Ag1 Ca1 Cu1 Ga2 [I4̄m2]
functional: r²SCAN
volume-normalized absorption cross section of a small nanosphere in water (400–700 nm): 31 μm²/μm³
volume-normalized absorption cross section of a small nanosphere in water (700–1350 nm): 4.4 μm²/μm³

Ag1 In1 Sb1 Se4 [Imma]
functional: r2SCAN+rVV10
volume-normalized absorption cross section of a small nanosphere in water (400–700 nm): 5.5 μm²/μm³
volume-normalized absorption cross section of a small nanosphere in water (700–1350 nm): 2.0 μm²/μm³

CaHf4Rh5 [P4/mmm]
functional: r²SCAN
volume-normalized absorption cross section of a small nanosphere in water (400–700 nm): 19 μm²/μm³
volume-normalized absorption cross section of a small nanosphere in water (700–1350 nm): 7.3 μm²/μm³

La7In3 [Immm]
functional: r²SCAN
volume-normalized absorption cross section of a small nanosphere in water (400–700 nm): 17 μm²/μm³
volume-normalized absorption cross section of a small nanosphere in water (700–1350 nm): 4.5 μm²/μm³

LaCuGe [P-6m2]
functional: r²SCAN
volume-normalized absorption cross section of a small nanosphere in water (400–700 nm): 16 μm²/μm³
volume-normalized absorption cross section of a small nanosphere in water (700–1350 nm): 6.0 μm²/μm³

Au1 In2 Pd1 [P3̄m1]
functional: r²SCAN
volume-normalized absorption cross section of a small nanosphere in water (400–700 nm): 20 μm²/μm³
volume-normalized absorption cross section of a small nanosphere in water (700–1350 nm): 3.4 μm²/μm³

As1 Ni2 Te2 [P6₃/mmc]
functional: r2SCAN+rVV10
volume-normalized absorption cross section of a small nanosphere in water (400–700 nm): 17 μm²/μm³
volume-normalized absorption cross section of a small nanosphere in water (700–1350 nm): 4.1 μm²/μm³

tetragonal Ni₁₂P₅
functional: r²SCAN
volume-normalized absorption cross section of a small nanosphere in water (400–700 nm): 19 μm²/μm³
volume-normalized absorption cross section of a small nanosphere in water (700–1350 nm): 5.3 μm²/μm³

Sc4AsPS2 [P2/m]
functional: r²SCAN
volume-normalized absorption cross section of a small nanosphere in water (400–700 nm): 13 μm²/μm³
volume-normalized absorption cross section of a small nanosphere in water (700–1350 nm): 20 μm²/μm³

Pd3InSn2 [P21/m]
functional: r²SCAN
volume-normalized absorption cross section of a small nanosphere in water (400–700 nm): 17 μm²/μm³
volume-normalized absorption cross section of a small nanosphere in water (700–1350 nm): 5.0 μm²/μm³

P5 Sc4 Zr1 [Immm]
functional: r²SCAN
volume-normalized absorption cross section of a small nanosphere in water (400–700 nm): 12 μm²/μm³
volume-normalized absorption cross section of a small nanosphere in water (700–1350 nm): 7.5 μm²/μm³

Au2 Bi2 In1 [P6₃/mmc]
functional: r2SCAN+rVV10
volume-normalized absorption cross section of a small nanosphere in water (400–700 nm): 14 μm²/μm³
volume-normalized absorption cross section of a small nanosphere in water (700–1350 nm): 3.1 μm²/μm³